We ran WC on PbBi2Ca (P4/mmm, #123) (-0.5% uniaxial strain along [100]) and found that its density of states N(E) averaged over approximately E_F ± 0.2 eV is 0.585 states/eV per atom and its mean Fermi velocity ⟨v_F⟩ is 6.810 10⁵ m/s.

When rock-salt TaC (Fm-3m) is calculated with AM05, the density of states N(E) averaged over approximately E_F ± 0.2 eV is 0.302 states/eV per atom, the mean Fermi velocity ⟨v_F⟩ is 9.975 10⁵ m/s, the VRH shear modulus G is 231.3 GPa, the Hill Young's modulus E_H is 569.1 GPa, the elastic stiffness coefficient c11 is 784.1 GPa and the elastic stiffness coefficient c12 is 135.6 GPa. Experiment gives it a shear modulus of 221 GPa, a Young's modulus of 560 GPa, a C11 of 550 GPa (B1, single crystal, neutron data) and a C12 of 150 GPa (B1, single crystal, neutron data).

When Pb2ZrNbO6 (P4/mmm) (+3% uniaxial strain along [110]) is calculated with GGA-PBE, the density of states N(E) averaged over approximately E_F ± 0.2 eV is 0.337 states/eV per atom.

When SnSTe (P63mc, #186) is calculated with PBE+D3(BJ) (remark: doubtful: it relaxed to a cell whose proportions differ from the given one's by over 8%), the density of states N(E) averaged over approximately E_F ± 0.2 eV is 0.693 states/eV per atom.